Simulation summary

Formula  System  Method  Remark  Result
a free-standing (-101) film of 8 cation layers cut from monoclinic (P21/c) Hf0.5Zr0.5O2  Hf and Zr in alternate planes, with 1 × (O added as a peroxide) on each face per 35 Å² cell  r²SCAN+rVV10  not checked against measurements  cation interlayer relaxation Δd_7,8 vs. bulk (counted from the higher-E_vac surface) -4.3 %
slab model of the orthorhombic Pca21 HfO2 (110) surface (free-standing, 16 cation layers)  bulk P ∥ c, clean slab  r²SCAN+rVV10  this method missed its lab check  (d_7,8 − d_bulk)/d_bulk for cation planes numbered from the surface (mean over both sides of the slab) -0.4 %; (d_8,9 − d_bulk)/d_bulk for cation planes numbered from the surface (mean over both sides of the slab) 0.0 %
a free-standing (110) film of 8 cation layers cut from polar orthorhombic (Pca21) ZrO2  polar axis c, at -3% biaxial strain, bare  r²SCAN+rVV10  this method missed its lab check; it may have no barrier to the lower form; only metastable  cation interlayer relaxation Δd_7,8 vs. bulk (counted from the higher-E_vac surface) -13.5 %